DFT results

r²SCAN+rVV10 run on PbIn2Br6 [R3] finished: electron density of states mass = 0.87 m_e, effective density of conduction states at 300 K = 2.1e+19 per cm³, distance to the next conduction band = 1.45 eV, hole mass = 2.3 m_e, hole density of states mass = 5.2 m_e, effective density of valence states at 300 K = 3e+20 per cm³
DFT (r2SCAN) run on ZrTi2Ni4Sb4 [I-42m] finished: electron density of states mass = 2.9 m_e, effective density of conduction states at 300 K = 1.3e+20 per cm³, distance to the next conduction band = 0.00 eV, hole mass = 1.2 m_e, hole density of states mass = 6.3 m_e, effective density of valence states at 300 K = 4e+20 per cm³
r²SCAN+rVV10 run on RbPb2BiCl8 [P2/m] finished: electron density of states mass = 1.9 m_e, effective density of conduction states at 300 K = 6.4e+19 per cm³, distance to the next conduction band = 0.02 eV, hole mass = 1.0 m_e, hole density of states mass = 0.98 m_e, effective density of valence states at 300 K = 2.4e+19 per cm³
DFT (r2SCAN) run on PdCrGeO6 [P42nm] finished: electron density of states mass = 16 m_e, effective density of conduction states at 300 K = 1.6e+21 per cm³, distance to the next conduction band of its spin = 0.00 eV, hole mass = 11 m_e, hole density of states mass = 18 m_e, effective density of valence states at 300 K = 1.9e+21 per cm³
r²SCAN+U run on NiGaAtO6 [P-31c] finished: electron density of states mass = 0.33 m_e, effective density of conduction states at 300 K = 4.7e+18 per cm³, distance to the next conduction band of its spin = 0.80 eV, hole mass = 3.3 m_e, hole density of states mass = 7.2 m_e, effective density of valence states at 300 K = 4.9e+20 per cm³
DFT (r2SCAN) run on ZnTe6O13 [R-3] finished: electron density of states mass = 7.7 m_e, effective density of conduction states at 300 K = 5.3e+20 per cm³, distance to the next conduction band = 0.01 eV, hole mass = 4.6 m_e, hole density of states mass = 9.3 m_e, effective density of valence states at 300 K = 7.1e+20 per cm³
DFT (r2SCAN) run on Li3GaRh2O6 [C2/m] finished: electron density of states mass = 5.0 m_e, effective density of conduction states at 300 K = 2.8e+20 per cm³, distance to the next conduction band = 0.26 eV, hole mass = 4.7 m_e, hole density of states mass = 16 m_e, effective density of valence states at 300 K = 1.5e+21 per cm³
DFT (r2SCAN) run on AgMgF3 [Pnma] finished: electron density of states mass = 0.49 m_e, effective density of conduction states at 300 K = 8.6e+18 per cm³, distance to the next conduction band = 2.70 eV, hole mass = 10 m_e, hole density of states mass = 23 m_e, effective density of valence states at 300 K = 2.7e+21 per cm³
r²SCAN+rVV10 run on RbInI2 [R-3m] finished: electron density of states mass = 0.50 m_e, effective density of conduction states at 300 K = 8.8e+18 per cm³, distance to the next conduction band = 1.24 eV, hole mass = 3.5 m_e, hole density of states mass = 18 m_e, effective density of valence states at 300 K = 1.9e+21 per cm³
DFT (r2SCAN) run on RaLa2PdO5 [P4/mbm] finished: electron density of states mass = 22 m_e, effective density of conduction states at 300 K = 2.6e+21 per cm³, distance to the next conduction band = 0.00 eV, hole mass = 3.5 m_e, hole density of states mass = 6.4 m_e, effective density of valence states at 300 K = 4.1e+20 per cm³
r²SCAN+rVV10 run on BaSiS3 [C2/c] finished: electron density of states mass = 2.1 m_e, effective density of conduction states at 300 K = 7.7e+19 per cm³, distance to the next conduction band = 0.28 eV, hole mass = 1.7 m_e, hole density of states mass = 2.6 m_e, effective density of valence states at 300 K = 1.1e+20 per cm³
r²SCAN+rVV10 run on ZrTe6Cl6 [Pbcm] finished: electron density of states mass = 5.1 m_e, effective density of conduction states at 300 K = 2.9e+20 per cm³, distance to the next conduction band = 0.00 eV, hole mass = 2.2 m_e, hole density of states mass = 4.2 m_e, effective density of valence states at 300 K = 2.2e+20 per cm³
DFT (r2SCAN) run on Na2AgCaF6 [P1] finished: electron density of states mass = 11 m_e, effective density of conduction states at 300 K = 9.4e+20 per cm³, distance to the next conduction band of its spin = 3.88 eV, distance to the conduction bottom of the other spin = 3.83 eV, hole mass = 14 m_e, hole density of states mass = 13 m_e
DFT (r2SCAN) run on CaHf(BO3)2 [R-3] finished: electron density of states mass = 3.5 m_e, effective density of conduction states at 300 K = 1.6e+20 per cm³, distance to the next conduction band = 0.48 eV, hole mass = 2.2 m_e, hole density of states mass = 4.8 m_e, effective density of valence states at 300 K = 2.6e+20 per cm³
r²SCAN+rVV10 run on BaBS3 [P1] finished: electron density of states mass = 1.3 m_e, effective density of conduction states at 300 K = 3.8e+19 per cm³, distance to the next conduction band = 0.86 eV, hole mass = 2.1 m_e, hole density of states mass = 2.6 m_e, effective density of valence states at 300 K = 1e+20 per cm³
r²SCAN+rVV10 run on Tl2CeGeS4 [P2/m] finished: electron density of states mass = 16 m_e, effective density of conduction states at 300 K = 1.6e+21 per cm³, distance to the next conduction band = 0.00 eV, hole mass = 0.51 m_e, hole density of states mass = 0.73 m_e, effective density of valence states at 300 K = 1.6e+19 per cm³
r²SCAN+rVV10 run on Cs2NaRhBr6 [P-3m1] finished: electron density of states mass = 4.4 m_e, effective density of conduction states at 300 K = 2.3e+20 per cm³, distance to the next conduction band = 0.34 eV, hole mass = 5.1 m_e, hole density of states mass = 8.1 m_e, effective density of valence states at 300 K = 5.8e+20 per cm³
r²SCAN+rVV10 run on Cs2PaBr5F [I4mm] finished: electron density of states mass = 11 m_e, effective density of conduction states at 300 K = 9.4e+20 per cm³, distance to the next conduction band of its spin = 0.00 eV, distance to the conduction bottom of the other spin = 0.43 eV, hole density of states mass = 23 m_e, effective density of valence states at 300 K = 2.7e+21 per cm³
r²SCAN+rVV10 run on P4S3I2 [P-1] finished: electron density of states mass = 4.6 m_e, effective density of conduction states at 300 K = 2.4e+20 per cm³, distance to the next conduction band = 0.00 eV, hole mass = 4.9 m_e, hole density of states mass = 4.5 m_e, effective density of valence states at 300 K = 2.4e+20 per cm³
r²SCAN+U+rVV10 run on Cs2WI2Cl4 [I4/mmm] finished: electron density of states mass = 4.9 m_e, effective density of conduction states at 300 K = 2.7e+20 per cm³, distance to the next conduction band of its spin = 0.94 eV, hole mass = 2.9 m_e, hole density of states mass = 3.7 m_e, effective density of valence states at 300 K = 1.8e+20 per cm³
r²SCAN+U run on KMnAs2O7 [P-1] finished: electron density of states mass = 3.2 m_e, effective density of conduction states at 300 K = 1.4e+20 per cm³, distance to the next conduction band of its spin = 1.84 eV, hole mass = 7.3 m_e, hole density of states mass = 8.2 m_e, effective density of valence states at 300 K = 5.9e+20 per cm³
r²SCAN+rVV10 run on Cs4Sr3Br10 [I4/mmm] finished: electron density of states mass = 0.38 m_e, effective density of conduction states at 300 K = 6e+18 per cm³, distance to the next conduction band = 0.40 eV, hole mass = 4.9 m_e, hole density of states mass = 5.9 m_e, effective density of valence states at 300 K = 3.6e+20 per cm³
DFT (r2SCAN) run on ErOF [R-3m] finished: electron density of states mass = 5.3 m_e, effective density of conduction states at 300 K = 3.1e+20 per cm³, distance to the next conduction band = 1.68 eV, hole mass = 2.8 m_e, hole density of states mass = 8.7 m_e, effective density of valence states at 300 K = 6.4e+20 per cm³
DFT (r2SCAN) run on AgH4F5 [I41/a] finished: electron density of states mass = 0.64 m_e, effective density of conduction states at 300 K = 1.3e+19 per cm³, distance to the next conduction band = 3.01 eV, hole mass = 29 m_e, hole density of states mass = 21 m_e, effective density of valence states at 300 K = 2.3e+21 per cm³
r²SCAN+rVV10 run on Sc(NO3)3·5H2O [P-1] finished: electron density of states mass = 18 m_e, effective density of conduction states at 300 K = 1.9e+21 per cm³, distance to the next conduction band = 0.09 eV, hole density of states mass = 32 m_e, effective density of valence states at 300 K = 4.5e+21 per cm³, distance to the next valence band = 0.00 eV
r²SCAN+U run on Na3WF8 [C2/c] finished: electron density of states mass = 7.9 m_e, effective density of conduction states at 300 K = 5.6e+20 per cm³, distance to the next conduction band of its spin = 0.00 eV, distance to the conduction bottom of the other spin = 0.07 eV, hole mass = 14 m_e, hole density of states mass = 11 m_e
r²SCAN+U run on SrMnF5 [C2/c] finished: electron density of states mass = 11 m_e, effective density of conduction states at 300 K = 9.8e+20 per cm³, distance to the next conduction band of its spin = 1.99 eV, hole mass = 3.8 m_e, hole density of states mass = 9.2 m_e, effective density of valence states at 300 K = 7e+20 per cm³
r²SCAN+rVV10 run on C8H6Br2Cl2CuN4 [P21/c] finished: electron density of states mass = 7.1 m_e, effective density of conduction states at 300 K = 4.8e+20 per cm³, distance to the next conduction band of its spin = 0.00 eV, hole mass = 2.6 m_e, hole density of states mass = 4.5 m_e, effective density of valence states at 300 K = 2.4e+20 per cm³
r²SCAN+rVV10 run on C24H18Cl4Mn2N12 [P-1] finished: electron density of states mass = 14 m_e, effective density of conduction states at 300 K = 1.3e+21 per cm³, distance to the next conduction band of its spin = 0.00 eV, hole mass = 31 m_e, hole density of states mass = 11 m_e, effective density of valence states at 300 K = 9.8e+20 per cm³
DFT (r2SCAN) run on Na3Sr2TcO6 [C2/m] finished: electron density of states mass = 18 m_e, effective density of conduction states at 300 K = 1.9e+21 per cm³, distance to the next conduction band of its spin = 0.75 eV, hole mass = 40 m_e, hole density of states mass = 25 m_e, effective density of valence states at 300 K = 3.2e+21 per cm³
DFT (r2SCAN) run on YCuMgSe3 [Cmcm] finished: electron density of states mass = 1.4 m_e, effective density of conduction states at 300 K = 4.4e+19 per cm³, distance to the next conduction band = 0.00 eV, hole mass = 0.74 m_e, hole density of states mass = 1.0 m_e, effective density of valence states at 300 K = 2.7e+19 per cm³
r²SCAN+rVV10 run on PbErInCl6 [P-31c] finished: electron density of states mass = 1.3 m_e, effective density of conduction states at 300 K = 3.9e+19 per cm³, distance to the next conduction band = 0.03 eV, hole mass = 2.4 m_e, hole density of states mass = 3.1 m_e, effective density of valence states at 300 K = 1.3e+20 per cm³